{"compound": "pyridine adsorbed on bare Au(111)", "system": "coverage 0.86 per nm², intact", "method": "r²SCAN+rVV10", "remark": "the real surface's reconstruction is left out", "length of the shortest adsorbate-to-surface N-Au bond [Å]": 2.32}